DFT (LDA) run on orthorhombic Sr2TiSnO6 (Pmm2, #25), P = 5 GPa finished: calculated VBM–CBM gap = 2.11 eV
rSCAN run on hexagonal MnNiP (P-62m, #189), biaxially strained by +2.4% in the (10-10) plane finished: calculated VBM–CBM gap = 0.00 eV
GW (G0W0@PBE) run on rhombohedral BiSbSeTe2 (R3m, #160), P = 6 GPa (remark: doubtful: the gap is so narrow that the bands may be crossed or inverted) finished: calculated VBM–CBM gap = 0.09 eV
PBE+D3(BJ) run on trigonal TiPb2S4Se2 (P-3m1, #164) finished: calculated VBM–CBM gap = 0.00 eV